First-principles data

With r2SCAN, we obtain for interstitial bromine (Br_i) diffusion in OsAl (Pm-3m) (highest-energy TS for 3D migration, Br coordination: 3 Al + 2 Os) a shortest bromine-aluminum distance of 2.14 angstrom, a shortest bromine-osmium distance of 2.27 angstrom, a d(Br–nearest ideal Al site) of 1.48 angstrom and a Br jump distance of 1.30 angstrom.